| Crystal | Case | Method | Remark | Bond dissociation energy at 0 K [eV] |
|---|---|---|---|---|
| the gas-phase dissociation SiOF2 → SiOF + F | - | r²SCAN-D4//ωB97X-D3(BJ) | not checked against measurements | 6.04 |
| reaction AlCl(NiPr2)(g) → AlCl(g) + NiPr2(g) | - | r²SCAN-D4//ωB97X-D3(BJ) | not checked against measurements | 1.95 |
| gas-phase dissociation HfMe → Hf + CH3 | - | PBE0-D3(BJ)//ωB97X-D3(BJ) | not checked against measurements; an atom's spin-orbit lowering may be too small | 2.96 |
| gas-phase dissociation Hf(MeCp)2Me(OMe) → Hf(MeCp)2(OMe) + CH3 | - | ωB97M-V//ωB97X-D3(BJ) | not checked against measurements | 2.86 |
| gas-phase dissociation Rh(acac)(C4H6) → Rh(C4H6) + acac | acac: acetylacetonato, ligand: butadiene | B2GP-PLYP-D3(BJ)//ωB97X-D3(BJ) | not checked against measurements | 4.69 |
| the gas-phase dissociation Mo(O)MeCl → MoOCl + CH3 | - | B2GP-PLYP-D3(BJ)//ωB97X-D3(BJ) | not checked against measurements | 2.80 |
| dissociation of AlI2 into AlI and I in the gas phase | - | r²SCAN-D4//ωB97X-D3(BJ) | not checked against measurements | 1.99 |
| reaction InCl3(OH2)(g) → InCl3(g) + H2O(g) | - | r²SCAN-D4//ωB97X-D3(BJ) | not checked against measurements | 0.83 |
| gas-phase dissociation Mo(NtBu)Me → Mo(NtBu) + CH3 | - | r²SCAN-D4//ωB97X-D3(BJ) | not checked against measurements; a ground state's spin is unsure | 3.13 |
| gas-phase dissociation SiEt2Cl2 → SiEtCl2 + C2H5 | - | ωB97M-V//ωB97X-D3(BJ) | not checked against measurements | 3.88 |
| the gas-phase dissociation Al(nBu)Cl2 → AlCl2 + nBu | - | PBE0-D3(BJ)//ωB97X-D3(BJ) | not checked against measurements | 3.29 |
| gas-phase dissociation RhCp(NH3) → Rh(NH3) + Cp | - | PBE0-D3(BJ)//ωB97X-D3(BJ) | not checked against measurements | 3.36 |
| gas-phase dissociation iPrOH → iPr + OH | parent molecule: isopropanol | PBE0-D3(BJ)//ωB97X-D3(BJ) | not checked against measurements | 3.85 |
| gas-phase dissociation PhNMe2 → C8H10N (SMILES [CH2]N(C)c1ccccc1) + H | parent molecule: N,N-dimethylaniline | ωB97M-V//ωB97X-D3(BJ) | not checked against measurements | 3.81 |
| the gas-phase dissociation SnMe2(OH) → SnMe(OH) + CH3 | - | r²SCAN-D4//ωB97X-D3(BJ) | not checked against measurements | 1.20 |
| the gas-phase dissociation Ru(CO)2(PF3) → Ru(CO)(PF3) + CO | - | r²SCAN-D4//ωB97X-D3(BJ) | not checked against measurements; a ground state's spin is unsure | 1.96 |
| the gas-phase dissociation Ga(NEtMe)3 → Ga(NEtMe)2 + NEtMe | - | B2GP-PLYP-D3(BJ)//ωB97X-D3(BJ) | not checked against measurements | 3.19 |
| dissociation of SbCl4 into SbCl3 and Cl in the gas phase | - | PBE0-D3(BJ)//ωB97X-D3(BJ) | not checked against measurements | 1.02 |
| reaction Al(SH)3(g) → Al(SH)2(g) + SH(g) | - | B2GP-PLYP-D3(BJ)//ωB97X-D3(BJ) | not checked against measurements | 3.90 |
| dissociation of MgI(OH) into Mg(OH) and I in the gas phase | - | CCSD(T)//ωB97X-D3(BJ) | not checked against measurements | 3.42 |
| gas-phase dissociation WEtCl5 → WEtCl4 + Cl | - | r²SCAN-D4//ωB97X-D3(BJ) | not checked against measurements | 2.20 |
| gas-phase dissociation RhCp(N2) → RhCp + N2 | - | r²SCAN-D4//ωB97X-D3(BJ) | not checked against measurements; a ground state's spin is unsure | 1.21 |
| gas-phase dissociation AlMe(NHtBu) → AlMe + NHtBu | - | r²SCAN-D4//ωB97X-D3(BJ) | not checked against measurements | 2.85 |
| the gas-phase dissociation Te(NH2)2 → Te(NH2) + NH2 | - | ωB97M-V//ωB97X-D3(BJ) | not checked against measurements | 2.29 |